{"compound": "BaPd2GeAs (100)", "space_group": "I4/mmm, no. 139", "system": "6.6 Å film", "method": "r²SCAN", "average nearest-neighbor distance [Å]": 2.681, "film thickness (nucleus to nucleus) [Å]": 4.804, "closest atom–atom distance [Å]": 2.466}
{"compound": "ordered HgSe0.5Te0.5 (110)", "space_group": "Pmn2_1, no. 31", "system": "12.0 Å film", "method": "GGA-PBEsol", "remark": "doubtful: the cells may differ in a second way, such as a distortion that only some of them made, so their differences needn't come from the stated change", "VBM depth below vacuum [eV]": 5.23}